DFT results

compound	symmetry	functional	remark	result
orthorhombic LuNiH4 (lutetium nickel hydride)	Cmcm	r²SCAN	-	wavelength of the dip in reflectivity 610 nm; R_min at the reflectivity dip 26 %
Ti3CSe	Cmcm	r²SCAN	-	spectral reflectance R(λ) at 450 nm 44 %; spectral reflectance R(λ) at 550 nm 50 %; spectral reflectance R(λ) at 633 nm 55 %; spectral reflectance R(λ) at 650 nm 55 %
rhombohedral Ta3WSeS7	R3m	r2SCAN+rVV10	-	bulk modulus B0 55 GPa
rhombohedral CaIn2SnCl6 (calcium indium tin chloride)	R3	r2SCAN+SOC	-	spin-splitting energy ΔE (VB) 0.00 meV; SOC-induced conduction-band spin splitting 16 meV; CB spin-splitting coefficient α 0.09 eV Å
Mg3(PO4)2-III	-	HSE06	-	calculated energy gap 7.1 eV
orthorhombic Y-Ag-Zn compound Y6Ag5Zn	Cmmm	r²SCAN	-	absorption cross section per unit volume of a small sphere in water from 400 to 700 nm 30 μm²/μm³; absorption cross section per unit volume of a small sphere in water from 700 to 1350 nm 8.1 μm²/μm³
orthorhombic Ca3Zr2O7 (calcium zirconium oxide)	Cmcm	r²SCAN	-	theoretical density 4.20 g/cm^3
orthorhombic AgAuP4 (silver gold phosphide)	Cmmm	r²SCAN	-	absorption cross section per unit volume of a small sphere in water from 400 to 700 nm 18 μm²/μm³; absorption cross section per unit volume of a small sphere in water from 700 to 1350 nm 6.8 μm²/μm³
rhombohedral Pd12Ag6Se (palladium silver selenide)	R-3	r²SCAN	-	plasma energy ħω_p 2.28 eV; square root of the mean-square Fermi velocity 1.89 ×10⁵ m/s; ρλ 22.0 ×10⁻¹⁶ Ω m²; lowest Drude plasma frequency 2.14 eV; maximum plasma energy ħω_p 2.54 eV; resistivity scaling figure of merit ρλ for the best axis 18.7 ×10⁻¹⁶ Ω m²
monoclinic KTlZn2Cl8 (potassium thallium zinc chloride)	C2/m	r2SCAN+rVV10	-	volume 27 Å^3/atom
orthorhombic Sc2Fe3Ge4 (scandium iron germanide)	Fmmm	r²SCAN	metallic, and in good metals electrons carry most of the heat	Pugh's ratio B/G 1.48; longitudinal speed of sound 5.52 km/s; transverse speed of sound 3.30 km/s; mean sound speed 3.65 km/s; Debye temperature TD 435 K; amorphous limit of the lattice thermal conductivity 1.1 W m⁻¹ K⁻¹
monoclinic SrCO3	C2/m	r²SCAN	-	NN C–O separation 1.27 angstrom; NN Sr–O separation 2.43 angstrom
tetragonal LaRuIrSi2 (lanthanum ruthenium iridium silicide)	I-4m2	r²SCAN	metallic, and in good metals electrons carry most of the heat	Pugh's ratio B/G 1.47; longitudinal speed of sound 5.43 km/s; transverse speed of sound 3.25 km/s; mean sound speed 3.59 km/s; Debye temperature TD 410 K; amorphous limit of the lattice thermal conductivity 0.97 W m⁻¹ K⁻¹
rhombohedral Sc-Zr-Cu compound Sc2ZrCu9	R-3m	r²SCAN	-	absorption cross section per unit volume of a small sphere in water from 400 to 700 nm 22 μm²/μm³; absorption cross section per unit volume of a small sphere in water from 700 to 1350 nm 4.4 μm²/μm³
cubic Sc-Pt compound ScPt7	Fm-3m	r²SCAN	-	modulus of rigidity 70.5 GPa; Young's modulus (Y) 193 GPa; Poisson's ratio ν 0.37; theoretical density 18.8 g/cm^3; inverse volume compressibility 242 GPa; universal anisotropy 0.28
Ce2Cr2Si2C	C2/m	r²SCAN	-	N(EF) 0.76 per eV per atom
RbOsOCl4	C2/m	r2SCAN+rVV10	-	cohesion energy calculated with SO coupling 3.72 eV atom⁻¹
tetragonal Hf-Ru-Zn compound Hf3Ru2Zn	P4/mmm	r²SCAN	-	lightness (L*) 78; CIELAB red-green coordinate a* 1; CIELAB b* (+ yellow, − blue) 4; C* value in CIELAB color space 4
ZrNbAs	Pnma	r²SCAN	-	absorption cross section per unit volume of a small sphere in water from 400 to 700 nm 14 μm²/μm³; absorption cross section per unit volume of a small sphere in water from 700 to 1350 nm 4.8 μm²/μm³
Cs4Mg3CdF12	R-3m	r²SCAN	-	modulus of rigidity 25.6 GPa; Young's modulus (Y) 66.1 GPa; Poisson's ratio ν 0.29; theoretical density 4.72 g/cm^3; inverse volume compressibility 52.9 GPa; universal anisotropy 0.10
YCrCl6	C2	r2SCAN+U+rVV10	-	magnetic moment per atom 0.4 μB/atom
C12H12FeO6	P21/c	r2SCAN+rVV10	-	Fe atomic magnetic moment μ(Fe) 3.58 Bohr magnetons
orthorhombic AgInS2 (silver indium sulfide)	Pna21	r²SCAN	-	electron effective mass 0.15 m_e
tetragonal Ti-Ni-Rh-Ga compound TiNiRhGa	I-4m2	r²SCAN	-	N(EF) 0.21 per eV per atom
Ba3MgGe2O8	P-3m1	HSE06	-	calculated Eg^dir 5.96 eV; calculated fundamental gap including spin–orbit effects 5.83 eV
trigonal BaEuAl4O8 (barium europium aluminum oxide)	P-31m	r2SCAN shifted to the HSE06 gap	-	no(589 nm) 1.72; real part of the refractive index for E ∥ c at 589 nm 1.73
tetragonal ordered Hf0.5Ti0.5Au2	P4/mmm	r²SCAN	-	plasma energy ħω_p 2.76 eV; square root of the mean-square Fermi velocity 3.52 ×10⁵ m/s; ρλ 25.6 ×10⁻¹⁶ Ω m²; lowest Drude plasma frequency 1.34 eV; maximum plasma energy ħω_p 3.25 eV; resistivity scaling figure of merit ρλ for the best axis 18.8 ×10⁻¹⁶ Ω m²
orthorhombic Ag3NbF8 (silver niobium fluoride)	C222	r2SCAN+rVV10 shifted to the HSE06 gap	-	RI (long-wavelength limit) 1.59; clamped-ion dielectric permittivity ε(∞) 2.54; index of refraction at 589 nm 1.63; long-wavelength birefringence 0.074; birefringence value (Δn) at λ = 589 nm 0.103; V-number 18
SrCu9Ga4	I4/mcm	r²SCAN	-	spectral reflectance R(λ) at 450 nm 61 %; spectral reflectance R(λ) at 550 nm 60 %; spectral reflectance R(λ) at 633 nm 57 %; spectral reflectance R(λ) at 650 nm 59 %
Ca2Ni3AuGe4	P-4m2	r²SCAN	-	density of states at the Fermi energy including spin-orbit interaction 0.47 per eV per atom
monoclinic Y4PtPTe2	P2/m	r2SCAN+rVV10	-	real part of the dielectric function at 633 nm 6.2; imaginary dielectric function ε2(633 nm) 3.1
FeSc2PuO8	Cmmm	HSE06	-	max abs(m) in Fe atomic spheres 3.98 Bohr magnetons; max abs(m) in Pu atomic spheres 1.34 Bohr magnetons; max abs(m) in O atomic spheres 0.11 Bohr magnetons